1. Ni₆TiSi₃Ge in #38: HSEsol density of states within about 0.4 eV of the Fermi energy 0.355 states/eV per atom, mixing enthalpy with respect to P6̄m2 Ni₆TiGe₄ and P6̄m2 Ni₆TiSi₄ -4.440 meV/atom
2. Fe6NiGaN2 in Fm-3m, neutral Ni vacancy, 40-atom cell: r2SCAN density of states within about 0.4 eV of the Fermi energy 0.731 states/eV per atom, spin polarisation near the Fermi level -69.02 %, total spin moment ms of the cell 61.53 μB, maximum site-projected spin moment 2.516 μB
3. RhPdBi₄ in #123: optB88-vdW density of states within about 0.4 eV of the Fermi energy 0.560 states/eV per atom
4. Y₆GaAs₂Se₃ in #12, neutral yttrium vacancy (VY) (next to 2 As, 1 Ga and 3 Se), 36-site supercell: r2SCAN+SOC density of states within about 0.4 eV of the Fermi energy 0.272 states/eV per atom